Calculated properties

compound, theory, remark, distance to the nearest Rh atom (at its lowest site) [Å], height above the clean surface's outermost atom (at its lowest site) [Å], Bader charge (at its lowest site) [e], magnitude of its Hirshfeld spin moment (at its lowest site) [μB]
single Al adatom on the Rh(100) surface, r2SCAN+rVV10, the program warned about an electronic state, 2.44, 1.50, 1.48, 0.00